HNMe2 adsorbed on GaAs(110), with one OH on each top Ga and one H on each top As (not dissociated, surface concentration 0.74E14 cm-2) was studied in r2SCAN+rVV10 (remark: the surface is metastable, as it has a lower form; at best metastable, as a reacted form is lower in r2SCAN+rVV10; a bond of the surface opens), where its closest bonding distance of adsorbate N to surface Ga equals 2.05 Å, its d_min(H···O) for N-H···O hydrogen bonds donated by the adsorbate equals 1.83 Å, its largest change in C-N bond length on adsorption equals 0.025 Å, its largest change in N-H bond length on adsorption equals 0.024 Å and its largest change in C-H bond length on adsorption equals -0.014 Å.